Compound; Case; Theory; Remark; ΔE_B(O 1s, initial state) with respect to the pristine-film O average [eV]; Defect-induced initial-state shift in the O 1s binding energy of the same atom [eV]
amorphous InGaZnO4 quenched at 3 K/ps; "O atom (bonded to 1 In, 1 Ga and 2 Zn; 2.94 Å from the defect) at an O vacancy (charge 0; the missing O was bonded to 2 Ga and 1 Zn; nearest metals Zn at 1.4 Å, Ga at 1.6 Å, Ga at 2.6 Å, Ga at 3.2 Å and Zn at 3.5 Å)"; r2SCAN meta-GGA; "not checked against measurements; a learned potential made the glass; with the core hole its sign may differ"; -0.06; -0.26
amorphous 1:1:2 indium-gallium-zinc oxide; "O atom (bonded to 1 In, 1 Ga and 2 Zn; 2.91 Å from the defect) at an O vacancy (charge 0; the missing O was bonded to 1 Ga and 2 Zn; nearest metals Ga at 1.5 Å, Zn at 1.6 Å, Zn at 2.0 Å, Zn at 3.5 Å and Zn at 3.6 Å)"; r2SCAN meta-GGA; "not checked against measurements; a learned potential made the glass; with the core hole its sign may differ"; -0.49; 0.02
amorphous indium-gallium oxide (1:2 In:Ga); "O atom (bonded to 2 In and 2 Ga; 2.97 Å from the defect) at an O vacancy holding two H (charge +2; as one H on metal and a hydroxyl; the missing O was bonded to 4 Ga; nearest metals Ga at 1.8 Å, Ga at 2.0 Å, Ga at 2.2 Å, Ga at 2.2 Å and Ga at 3.3 Å)"; r2SCAN meta-GGA; "not checked against measurements; a learned potential made the glass; without the cell's charged background, about 0.2 eV higher per unit of positive charge; with the core hole its sign may differ"; -0.02; 0.10
amorphous 1:2:1 indium-gallium-zinc oxide; "O atom (bonded to 1 In and 2 Ga; 2.83 Å from the defect) at interstitial H (charge -1; as H on metal; nearest metals Zn at 1.6 Å, Ga at 1.8 Å, In at 3.1 Å, Ga at 3.2 Å and Ga at 3.2 Å)"; r2SCAN meta-GGA; "not checked against measurements; a learned potential made the glass; usually not the lowest form at this charge; without the cell's charged background, about 0.2 eV higher per unit of positive charge; with the core hole its sign may differ"; 0.20; 0.00